DFT-LDA gives Cu2ZrSTe2 [C2/m] (remark: doubtful: the gap is so narrow that the bands may be inverted) a CBM effective mass of 1.25 m₀.
r2SCAN+D3(BJ) predicts that the (100) surface of MgCdZn2O4 [I-4m2] (8.8 Å film) has a VBM depth below vacuum of 4.68 eV.
GGA-PBEsol predicts that the neutral tungsten vacancy (VW) (site 5 of 6) in Hf1 Ti1 W14 [Cmmm, no. 65] (calculated in a cell of 32 atoms) has a DOS within ~0.4 eV of EF of 0.600 states/eV per atom.
r²SCAN predicts that a neutral gallium-on-tungsten antisite (GaW) in Ga1 In1 O6 W1 [P-42_1m, no. 113] (pure-element reservoirs, 36-atom supercell) (remark: doubtful) has an E_form of 7.73 eV.
r²SCAN predicts that a substitutional chromium impurity at the silicon site (CrSi) in high-temperature BaSiO3 (on 1 of 8 sublattice sites) (remark: doubtful: two programs disagree under PBEsol) has a largest single-site spin moment (m_max) of 1.577 Bohr magnetons.
r2SCAN+rVV10 gives Ga3 Zn1 Zr2 [R-3m, no. 166] a DOS within ~0.4 eV of EF of 0.436 states/eV per atom.
DFT-LDA predicts that Ca1 In4 Ir1 [Pmma, no. 51] has a DOS within ~0.4 eV of EF of 0.273 states/eV per atom.
r²SCAN gives a substitutional magnesium impurity at the tantalum site (MgTa) (site 1 of 2) in 6R-TaS2 (on 1 of 8 sublattice sites) a DOS within ~0.4 eV of EF of 0.378 states/eV per atom.
GGA-PBEsol gives Ag1 Ba1 Te3 Y1 [Cmcm, no. 63] a computed maximum bandgap in the neighbourhood of the Fermi energy of 0.575 eV and a computed HOMO-LUMO energy gap ΔEHL of 0.575 eV.
HSE gives the (11-20) face of Al1 Ca1 Cu1 Zn1 [R3m, no. 160] (4.2 Å slab) a DOS within ~0.2 eV of EF of 0.425 states/eV per atom.
r2SCAN+rVV10 predicts that a substitutional tellurium impurity at the chlorine site (TeCl) in Cl2 I2 K2 Mg1 [I4/mmm, no. 139] (on 1 of 10 sublattice sites) has a total spin magnetic moment of the cell of 1 Bohr magnetons and a largest single-site spin moment (m_max) of 0.474 Bohr magnetons.
r²SCAN predicts that Pd2 Pt6 W1 [Immm, no. 71] has a formation enthalpy of -0.20 eV/atom.
DD-RSH-CAM predicts that Sn substituting for In in NaAg2InCl6 [R3] (1 in 4) has a computed HOMO-LUMO energy gap ΔEHL of 2.206 eV, a total spin magnetic moment of the cell of 1 Bohr magnetons and a largest single-site spin moment (m_max) of 0.392 Bohr magnetons.
GGA-PBEsol gives the neutral oxygen vacancy (VO) in pyrolusite (MnO2) (calculated in a cell of 24 atoms) an average outward displacement of the defect's nearest neighbors of 0.084 Å and a greatest distance moved by any host atom of 0.145 Å.
MACE-MPA-0 (machine-learned potential) predicts that a substitutional nitrogen impurity at the sulfur site (NS) in Ge1 S1 Sc2 [R-3m, no. 166] (on 1 of 7 sublattice sites) has an energy of substitution of 1.23 eV.
PET-OMAD-S (machine-learned potential) gives Ti4NbCN4 [I4/mmm] a lowest optical phonon frequency at Γ (imaginary shown as negative) of 133.8 1/cm.